DFT results

InTlRb<sub>2</sub>O<sub>4</sub> (P2/m), +2% (010) biaxial strain, out-of-plane dimension fixed by PBEsol => energy difference ΔE with respect to the unstrained lattice 7.403 meV atom⁻¹, half-trace of the in-plane stress tensor (compression negative) 3.517 GPa
Ti<sub>2</sub>ZrLuP<sub>2</sub> (I4mm) by HSE12s => volume per atom 17.0 Å³/atom
HgMn<sub>3</sub>S<sub>3</sub>Te (Pmm2), cell parameters taken from Mg<sub>3</sub>HgS<sub>3</sub>Te by SevenNet-0 (machine-learned potential) (remark: without LO-TO splitting) => highest Γ-point phonon frequency 266 1/cm
Cu<sub>2</sub>BaS<sub>2</sub> (I4<sub>1</sub>/amd), ε<sub>biax</sub> = -3% in the (001) plane by AM05 => computed VBM–CBM gap 1.43 eV; vs measured: unstrained Cu2BaS2 (phase not stated): band gap = 2.3 eV
CdN<sub>6</sub> (C2), ε_[100] = +2.4%, uniaxial by HSE06 => computed VBM–CBM gap 3.52 eV
MoZrS<sub>3</sub>Te (P3m1) by r2SCAN+D3(BJ) => spin polarisation near the Fermi level 46.35 %
high-pressure clinoenstatite (MgSiO3) (C2/c), at 2 GPa by r2SCAN => computed VBM–CBM gap 5.64 eV; vs measured: MgSiO3 (enstatite, Pbca) at ambient pressure: band gap = 8.8 eV (300 K, normal-incidence specular reflectance)
Al4N3P (I-42m) by LDA (remark: doubtful: it includes the strain energy of another functional's geometry) => formation enthalpy -1.36 eV atom⁻¹